Task: estimate the HISS result for ordered ScMnSi0.75Ge0.25 (Pm) (remark: doubtful: it includes the strain energy of another functional's geometry).
Answer: alloy formation enthalpy from the Pnma parent compounds ScMnSi and ScMnGe -1.663 meV atom⁻¹

Task: estimate the HISS result for Sc4Mn4SiGe3 (Pm) (remark: not the ground state; doubtful: it includes the strain energy of another functional's geometry).
Answer: alloy formation enthalpy from the Pnma parent compounds ScMnSi and ScMnGe -2.032 meV atom⁻¹